DFT results

Ruddlesden-Popper Sr2TiO4 with 1 Hf for Ti in 4 formula units, stress-free, space group P4/m by r²SCAN+rVV10 (remark: not checked against measurements) -> mean Sr–X distance (X = bonded atom) 2.668 angstrom, shortest Sr–ligand distance 2.441 angstrom, effective coordination number of Sr 8.3, largest strontium shift from the ideal position 0.11 angstrom, mean Hf–X distance (X = bonded atom) 2.048 angstrom, shortest Hf–ligand distance 2.028 angstrom
perovskite SrTiO₃:La,Sc (4 La_Sr + 4 Sc_Ti per 8 f.u.), one quasi-random cell, stress-free, space group P1 by r²SCAN+rVV10 (remark: not checked against measurements) -> mean Sr–X distance (X = bonded atom) 2.683 angstrom, shortest Sr–ligand distance 2.441 angstrom, effective coordination number of Sr 8.7, largest strontium shift from the ideal position 0.16 angstrom, mean La–X distance (X = bonded atom) 2.577 angstrom, shortest La–ligand distance 2.353 angstrom
perovskite SrTiO3 with 2 Al for Ti and 1 O vacancy in 4 formula units, lowest arrangement found, stress-free, space group P4/mmm by r²SCAN+rVV10 (remark: not checked against measurements) -> mean Sr–X distance (X = bonded atom) 2.708 angstrom, shortest Sr–ligand distance 2.644 angstrom, effective coordination number of Sr 10.9, largest strontium shift from the ideal position 0.00 angstrom, mean Al–X distance (X = bonded atom) 1.834 angstrom, shortest Al–ligand distance 1.749 angstrom
SrZrO₃ perovskite, stress-free, space group Pnma by r²SCAN+rVV10 (remark: not checked against measurements) -> mean Sr–X distance (X = bonded atom) 2.671 angstrom, effective coordination number of Sr 7.8, mean Zr–X distance (X = bonded atom) 2.097 angstrom, effective coordination number of Zr 6
perovskite SrTiO3 with 1 La for Sr and 1 Al for Ti in 4 formula units, lowest arrangement found, (110) film at +2% biaxial strain, space group P1 by r²SCAN+rVV10 (remark: not checked against measurements; for one orientation of the dopants) -> mean Sr–X distance (X = bonded atom) 2.733 angstrom, shortest Sr–ligand distance 2.602 angstrom, effective coordination number of Sr 11.2, largest strontium shift from the ideal position 0.08 angstrom, mean La–X distance (X = bonded atom) 2.683 angstrom, shortest La–ligand distance 2.578 angstrom
(In, Nb) co-doped SrTiO₃ perovskite (1 In and 1 Nb on Ti sites per 4 f.u.), lowest arrangement found, stress-free, space group P1 by r²SCAN+rVV10 (remark: not checked against measurements) -> mean Sr–X distance (X = bonded atom) 2.722 angstrom, shortest Sr–ligand distance 2.518 angstrom, effective coordination number of Sr 10.0, largest strontium shift from the ideal position 0.13 angstrom, mean Ti–X distance (X = bonded atom) 1.951 angstrom, shortest Ti–ligand distance 1.882 angstrom
(Sc, Ta) co-doped SrTiO₃ perovskite (1 Sc and 1 Ta on Ti sites per 8 f.u.), lowest arrangement found, stress-free, space group P1 by r²SCAN+rVV10 (remark: not checked against measurements; functionals give different space groups) -> mean Sr–X distance (X = bonded atom) 2.730 angstrom, shortest Sr–ligand distance 2.509 angstrom, effective coordination number of Sr 10.8, largest strontium shift from the ideal position 0.14 angstrom, mean Ti–X distance (X = bonded atom) 1.951 angstrom, shortest Ti–ligand distance 1.853 angstrom
defective SrHfO₃ in the perovskite structure with 1 Sr vacancy and 2 Hf-site Ta per 8 f.u., lowest arrangement found, stress-free, space group P1 by r²SCAN+rVV10 (remark: not checked against measurements) -> mean Sr–X distance (X = bonded atom) 2.713 angstrom, shortest Sr–ligand distance 2.511 angstrom, effective coordination number of Sr 9.2, largest strontium shift from the ideal position 0.14 angstrom, mean Hf–X distance (X = bonded atom) 2.071 angstrom, shortest Hf–ligand distance 2.025 angstrom
perovskite SrTiO₃:Y,F (1 Y_Ti + 1 F_O per 8 f.u.), lowest arrangement found, stress-free, space group P1 by r²SCAN+rVV10 (remark: not checked against measurements) -> mean Sr–X distance (X = bonded atom) 2.700 angstrom, shortest Sr–ligand distance 2.484 angstrom, effective coordination number of Sr 9.9, largest strontium shift from the ideal position 0.21 angstrom, mean Ti–X distance (X = bonded atom) 1.939 angstrom, shortest Ti–ligand distance 1.796 angstrom
In-substituted perovskite SrTiO₃ (1 In_Ti + 1 H_i per 4 f.u.), lowest arrangement found, stress-free, space group P1 by r²SCAN+rVV10 (remark: not checked against measurements) -> mean Sr–X distance (X = bonded atom) 2.708 angstrom, shortest Sr–ligand distance 2.510 angstrom, effective coordination number of Sr 10.0, largest strontium shift from the ideal position 0.30 angstrom, mean Ti–X distance (X = bonded atom) 1.936 angstrom, shortest Ti–ligand distance 1.836 angstrom
SrTiO₃ (perovskite, 4 f.u.) with H interstitial (×2) and Sr vacancy (×1) defects, lowest arrangement found, stress-free, space group Cm by r²SCAN+rVV10 (remark: not checked against measurements) -> mean Sr–X distance (X = bonded atom) 2.672 angstrom, shortest Sr–ligand distance 2.498 angstrom, effective coordination number of Sr 10.1, largest strontium shift from the ideal position 0.19 angstrom, mean Ti–X distance (X = bonded atom) 1.929 angstrom, shortest Ti–ligand distance 1.827 angstrom
(Al, Ta) co-doped SrTiO₃ perovskite (1 Al and 1 Ta on Ti sites per 8 f.u.), lowest arrangement found, stress-free, space group Pm by r²SCAN+rVV10 (remark: not checked against measurements) -> mean Sr–X distance (X = bonded atom) 2.726 angstrom, shortest Sr–ligand distance 2.622 angstrom, effective coordination number of Sr 11.3, largest strontium shift from the ideal position 0.09 angstrom, mean Ti–X distance (X = bonded atom) 1.950 angstrom, shortest Ti–ligand distance 1.882 angstrom
hexagonal SrGeO₃ with 4H stacking, stress-free, space group P21 by r²SCAN+rVV10 (remark: not checked against measurements; the 4H hexagonal cell's phonons weren't tested) -> mean Sr–X distance (X = bonded atom) 2.734 angstrom, effective coordination number of Sr 11.3, mean Ge–X distance (X = bonded atom) 1.897 angstrom, effective coordination number of Ge 6
(Sc, Ta) co-doped SrHfO₃ perovskite (1 Sc and 1 Ta on Hf sites per 8 f.u.), lowest arrangement found, stress-free, space group P-1 by r²SCAN+rVV10 (remark: not checked against measurements) -> mean Sr–X distance (X = bonded atom) 2.692 angstrom, shortest Sr–ligand distance 2.498 angstrom, effective coordination number of Sr 8.4, largest strontium shift from the ideal position 0.18 angstrom, mean Hf–X distance (X = bonded atom) 2.075 angstrom, shortest Hf–ligand distance 2.054 angstrom
perovskite SrTiO3 with 4 Ba for Sr in 8 formula units, one quasi-random cell, (110) film at +2% biaxial strain, space group Cc by r²SCAN+rVV10 (remark: not checked against measurements; for one orientation of the dopants) -> mean Sr–X distance (X = bonded atom) 2.780 angstrom, shortest Sr–ligand distance 2.656 angstrom, effective coordination number of Sr 11.5, largest strontium shift from the ideal position 0.17 angstrom, mean Ba–X distance (X = bonded atom) 2.839 angstrom, shortest Ba–ligand distance 2.745 angstrom
Ruddlesden-Popper phase Sr₃Ti₂O₇, (001) film at -0.5% biaxial strain, space group I4/mmm by r²SCAN+rVV10 (remark: not checked against measurements) -> mean Sr–X distance (X = bonded atom) 2.685 angstrom, shortest Sr–ligand distance 2.477 angstrom, effective coordination number of Sr 9.8, largest strontium shift from the ideal position 0.02 angstrom, mean Ti–X distance (X = bonded atom) 1.947 angstrom, shortest Ti–ligand distance 1.936 angstrom